Computed values

Calculations on Zr2ZnN (11-20) (space group R-3m, rhombohedral) (d_slab = 6.5 Å) with PBEsol yield a surface energy σ of 2.00 J m⁻².
Calculations on TiSnS4 (110) (space group Imma, orthorhombic) (d_slab = 7.5 Å) with HSE06 yield a computed lowest direct bandgap of 1.445 eV.
Calculations on Rh_Cu^{0} in ScRhCu2 (space group P4/mmm, tetragonal) (relative to the pure elements, supercell of 32 atoms) with r2SCAN yield an E_f of -1.08 eV.
With r2SCAN, we obtain for Al substituting for Sn in Pt2SnSi2 (space group P63/mmc) (1 in 8) a substitution energy of -0.77 eV.
With r2SCAN, we obtain for Ba3Ga2Ge2 (space group Immm) a computed band-gap energy of 0.00 eV.
With PBEsol, we obtain for FrPbBi (010) (space group Imm2, orthorhombic) (d_slab = 10.8 Å) (remark: doubtful: the gap is so narrow that the bands may be crossed or inverted) a computed band-gap energy of 0.08 eV.
Calculations on V_In^{0} (site 1 of 3) in MgLa2Zn3In4 (space group P-4m2, tetragonal) (relative to the pure elements, supercell of 30 atoms) with PBEsol yield an E_f of 1.62 eV.
Calculations on Hf_In in damiaoite (PtIn2) (on 1 of 16 sublattice sites) with r2SCAN+SOC yield a density of states within about 0.4 eV of the Fermi energy of 0.438 states/eV per atom.